First-principles data

| Crystal | Case | Method | Remark | Mean length of the stretching bonds [Å] | Cartesian force constant between the bond's two atoms (along the bond) [eV/Å²] |
|---|---|---|---|---|---|
| amorphous SiO2 with 4.1 OH per nm² | band of the antisymmetric Si-O stretch of O bonded to two Si (one mode per cell) at the reacting site after the step O-H* + Si(nPr)Cl3 → O-Si(nPr)Cl2* + HCl, 1.5 nm² cell | r2SCAN+rVV10 | one small patch, and a learned potential made the glass; the product may have lower forms | 1.611 | 27.0 |
| dimerized Si(100) slab (2×1 reconstruction, one terminal H per dimer atom) | band of the symmetric C-H stretch of CH3 bonded to C (one mode per cell) at the reacting site after the step Si-H* + Si(nPr)(OMe)3 → Si-Si(nPr)(OMe)2* + MeOH, slab model with a cell area of 1.2 nm² | r2SCAN+rVV10 | the product may have lower forms | 1.094 | 29.6 |